Calculated properties

| Compound | Symmetry | System | Functional | Remark | Result |
|---|---|---|---|---|---|
| W6PbGe2P3 | Cmm2 | - | GGA-PBEsol | - | K_0 175 GPa |
| La5Ag | P4/mmm | - | optB88-vdW | - | lowest q = 0 optical phonon frequency ν_opt (minus sign if imaginary) 39.74 cm^-1 |
| Ni2In-type MnCoGe | - | uniaxial strain ε = -1.5% along [112̄0] | r²SCAN | without LO-TO splitting | highest phonon wavenumber at q = 0 (without LO–TO splitting) 299 cm^-1 |
| rhombohedral vanadium iron fluoride VFeF₆ | #148 | - | PET-OMat-S (machine-learned potential) | without LO-TO splitting | highest phonon wavenumber at q = 0 (without LO–TO splitting) 602 cm^-1 |